monoclinic Li2HgSiS3Se (Cm) | r2SCAN+D3(BJ)-ATM | average volume per atom: 21.0 A^3/atom
W2TaNbC4 (Pmmm) | PBEsol | calculated VBM–CBM gap: 0.00 eV